First-principles data

gas-phase dissociative electron attachment e⁻ + PH(iPr) → PH⁻ + iPr
functional: CCSD(T)//ωB97X-D3(BJ)
remark: not checked against measurements
thermodynamic threshold energy at 0 K: 1.67 eV

the aqueous cleavage of the Si-Ge bond of SiH2F-GeH3 (a cluster model of SiGe) by OH⁻, 3 further explicit waters, etchant at 1 mol/L, associative path
functional: r2SCAN-D4/SMD//B3LYP-D4
remark: this method missed its lab check
ΔG(separated reactants → reactant complex) at 25 °C: 33.5 kJ mol⁻¹
relative Gibbs energy of intermediate 1 (adduct, 25 °C, separated reactants = 0): -18.3 kJ mol⁻¹
ΔG of TS2 vs. separated reactants (Si–Ge cleavage, 25 °C): -17.2 kJ mol⁻¹
free energy of intermediate 2, with the bond cleaved and a new group on the centre, relative to the isolated reactants at 25 °C: -31.1 kJ mol⁻¹
ΔG(TS3, H transfer) vs. separated reactants at 25 °C: -35.9 kJ mol⁻¹
Gibbs energy ΔG of the post-reactive complex relative to the reactants at infinite separation (25 °C): -102.7 kJ mol⁻¹

amorphous Ga2O3, Ga atom (neighbours O at 1.89, 1.92, 1.98, 2.00 and 2.01 Å; nearest metal Ga at 2.93 Å; 3.21 Å from the defect) at interstitial H (charge +1; as a hydroxyl; nearest metals Ga at 2.4 Å, Ga at 2.5 Å, Ga at 2.6 Å, Ga at 2.7 Å and Ga at 3.2 Å)
functional: HSE06 ΔSCF on r2SCAN geometries
remark: not checked against measurements; a learned potential made the glass; without the cell's charged background, about 0.2 eV higher per unit of positive charge
ΔBE(Ga 2p) relative to the Ga mean in the defect-free film: 0.17 eV

gas-phase dissociation CH2=CMeCOOMe → CH3OC(O)CCH2 + CH3, parent molecule: methyl methacrylate
functional: r2SCAN-D4//ωB97X-D3(BJ)
remark: not checked against measurements
0 K bond dissociation energy: 3.95 eV

amorphous Y2O3, reaction Y-O + H2O → Y-OH + H-O of one molecule with one Y-O bond, at one 2.27 Å bond picked for a low product and as typical, with the attacked Y bonded to 7 O, and the leaving O to 4 Y at angles of 93°, 123° and 133° to the bond, before the molecule comes
functional: r2SCAN+rVV10
remark: a learned potential made the glass
partial charge of the attacked yttrium from Bader analysis: 2.25 e
QTAIM charge of the leaving O atom: -1.45 e

1.0×10²¹ cm⁻³ In-doped SiC (polytype 4H, P63mc, C-site dopant fraction 2.08%), periodic array of neutral dopants, site beside 4 Si (hexagonal), at the undoped r2SCAN lattice, site symmetry 3m, no spin-orbit coupling
functional: TASK on r2SCAN geometries
remark: not checked against measurements; another form is close in energy, and other methods may prefer it
computed average position of the spin-majority impurity-derived gap band with respect to the valence band top: 1.41 eV
computed lower edge of the majority-spin in-gap impurity band relative to the VBM: 1.25 eV
computed height of the majority-spin in-gap dopant band top above the VB edge: 1.54 eV
majority-spin in-gap impurity band (IB) filling factor: 100 %
In character of the majority-spin in-gap impurity band: 32 %
fraction of the majority-spin in-gap impurity band localized on the nearest neighbors of In: 24 %

vitreous AlN, reaction Al-N + H2 → Al-H + H-N of one molecule with one Al-N bond, at one 1.79 Å bond picked for a low product, with the attacked Al bonded to 4 N, and the leaving N to 3 Al at angles of 107° and 136° to the bond
functional: PBE0-D3(BJ) on r2SCAN+rVV10 geometries
remark: the same calculation in r2SCAN+rVV10 missed its lab check on reaction energies; a learned potential made the glass; other bonds change too; the search is unsure in glasses with a metal; the attacked bond doesn't fully break
reaction energy ΔE referenced to the isolated molecule and the bare glass, negative if favorable: -1.20 eV

electron-induced dipolar dissociation of gaseous RuOF into O⁻ and RuF⁺
functional: PBE0-D3(BJ)//ωB97X-D3(BJ)
remark: not checked against measurements; a ground state's spin is unsure
thermodynamic threshold energy at 0 K: 11.73 eV

SO₂Br → SO₂ + Br (gas phase)
functional: B2GP-PLYP-D3(BJ)//ωB97X-D3(BJ)
remark: not checked against measurements
0 K bond dissociation energy: -0.02 eV

tetragonal polymorph of ZrO₂ (P42/nmc) with cerium replacing 6.25% of the host cations, clamped to the polar phase's (001) plane at +2% biaxial strain, in its own lowest orientation, one quasi-random Zr30Ce2O64 cell
functional: r²SCAN
remark: not checked against measurements; the tetragonal cell is distorted, and is tetragonal only on average
computed VBM–CBM gap (counting any defect levels): 2.6 eV

gaseous SiF⁻, triplet, anion of: fluorosilylidyne radical
functional: ωB97X-D3(BJ)
zero-point vibrational energy (ZPVE): 0.041 eV
ω_harm: 664 cm-1

HI adsorbed on the clean Ru(0001) surface, coverage 0.99 per nm², intact
functional: vdW-DF2
remark: the same calculation in r2SCAN+rVV10 missed its lab check; at best metastable, as a reacted form is lower in r2SCAN+rVV10
adsorption energy E_ads (negative = exothermic): -0.42 eV

substitutional La on the Mo site in the Mo(110)/amorphous Al₂O₃/Mo(110) stack with 6.2 extra O atoms per nm², in the electrode's outer plane at interface 1, at a site bonded to 6 Mo + 3 O, 8.9×10¹³ per cm²
functional: LAK
remark: one site in one model; not checked against measurements
formation energy at the electrode's Fermi level (against double hcp La and bcc Mo): -0.97 eV

amorphous In-Ga-Zn oxide (In:Ga:Zn = 2:2:1), O atom (bonded to 1 In and 2 Zn at 1.90 to 2.09 Å), defect-free, quenched sample 7
functional: HSE06 on r2SCAN geometries
remark: such values missed their lab check; a learned potential made the glass
¹⁷O QCC (C_Q): 5.41 MHz

bare buckled-dimer Ge(100), p(2×2) cell, following nitrogen adsorption to 12.5 × 10¹⁴ cm⁻², 1.28 nm² cell
functional: r2SCAN+rVV10
remark: a rebuilt layer, which a real surface needn't reach; from a provisional projection
arithmetic mean of the N-Ge ICOHP over added N atoms bonded to 3 Ge: -6.81 eV
average covalent bond order ICOBI between N and Ge for newly added N bonded to 3 Ge: 0.86

the reaction CH3C* → CH3* + C* on Al-terminated Al3Ti(110)
functional: harmonic transition-state theory on r2SCAN+rVV10//rev-vdW-DF2
remark: the same calculation in rev-vdW-DF2 missed its lab check on barriers; a lower minimum than the products' lies just after the saddle
common logarithm of the rate constant of the back reaction in s⁻¹ per site, at 300 °C and unit coverages: 2.3

TaSi2 (P6222), Sn on Si's site at the stacking fault on (0001), with a shift of 1/6[2-1-10]
functional: r²SCAN
Q_Bader(Sn), site nearest the fault plane: -0.11 e
shortest interatomic distance from Sn at the site adjacent to the fault plane (closest site): 2.684 Å
Bader charge on Sn in the bulk-like region far from the fault: -0.14 e
dNN(Sn) far from the fault: 2.671 Å
ΔV_rel at a site remote from the fault plane: 9.2 Å^3

H₂O on the Si-terminated tetragonal MoSi₂(112) surface at an initial O coverage of 12.1 atoms/nm², 1.24 nm² cell
functional: r2SCAN+rVV10//rev-vdW-DF2
remark: the same calculation in rev-vdW-DF2 missed its lab check on clean surfaces; the surface itself rearranges; the layer has a lower arrangement that the search missed; may include a further rebuilding of the surface
E_ads (negative if bound): -1.41 eV
coverage-induced change in adsorption energy from the clean surface (positive if weaker): -0.85 eV

dissociation of adsorbed CH₃CH₂CH₃ into adsorbed CH₃CH₂CH₂ and H on the N/Ti-terminated TiN(100) surface
functional: RPBE//rev-vdW-DF2
remark: the reactant is unbound in this method, so this means little
activation energy (Ea) relative to the adsorbed reactant state: 1.77 eV

hydroxylated (101) face of α-cristobalite SiO₂ with 4.9 OH nm⁻² present as single silanols, band of the bend of OH bonded to Si (the lower in wavenumber of 2 such; one mode per cell) at the reacting site after the step O-H* + SiH3(NiPr2) → O-SiH3* + HNiPr2, 1.6 nm² cell
functional: rev-vdW-DF2
remark: not checked against measurements; the product may have lower forms; less sure, as it couples to atoms that were held
infrared band strength per cell for out-of-plane polarisation: 19 km/mol

In-N cleavage by HF(aq) in a model of InN in alkali (cluster: [In(OH)₃-NH₂]⁻), 3 further explicit waters, etchant at 1 mol/L, a path on which the metal first binds the new group
functional: DLPNO-CCSD(T)/CBS//B3LYP-D4 plus ωB97M-V/SMD solvation
remark: this method missed its lab check; the change with temperature is unreliable; the metal has fewer neighbors than in many solids, so may react far more easily than its film; the metal may hold too few waters; ωB97M-V's barriers on metals are below measured ones
log10(k_Eyring/s⁻¹) per bond at 80 °C with 1 mol/L etchant: 7.4

H interstitial in amorphous In-Ga-O (In:Ga = 3:1), mean over sites, Fermi level at the conduction band minimum, against ½H2
functional: HSE06 (relaxed in HSE06)
remark: a learned potential made the glass; not checked against measurements
charged-state formation energy (q = +1): -0.91 eV

glassy phosphosilicate network of composition Si₃₂P₄O₇₄ with 0.125 P atoms per Si, reaction Si-O + H2 → Si-H + H-O of one molecule with one Si-O bond, at one 1.63 Å bond picked as typical, with the attacked Si bonded to 4 O, and the leaving O to 2 Si at an angle of 130° to the bond
functional: rev-vdW-DF2 on r2SCAN+rVV10 geometries
remark: not checked against measurements; the glass is a bond-switching model
ΔE(free molecule + empty glass → pre-reaction complex): -0.13 eV

In₂O₃:Sn (Ia-3, 6.25% of In sites, [Sn] = 1.9×10²¹ cm⁻³), periodic array of neutral dopants, site beside 6 O, at the undoped r2SCAN lattice, site symmetry -3, no spin-orbit coupling
functional: HSE06 on r2SCAN geometries
remark: not checked against measurements
computed bandgap of the undoped material: 2.587 eV